[N12] La4RhPd (P4/mcc), neutral oxygen at an interstitial site, supercell of 24 atoms (remark: doubtful: the average over energy may be far from the value at the Fermi level itself, and can even change the other way): density of states within about 0.4 eV of the Fermi level = 1.254 states/eV per atom
[PBEsol] famatinite (Cu3SbS4), nitrogen substituting for sulfur, N doping level: 12.5%: density of states within about 0.4 eV of the Fermi level = 0.408 states/eV per atom